Computed values

Ti4TaCrB4 (space group P3m1) / HISS / calculated energy band gap: 0.00 eV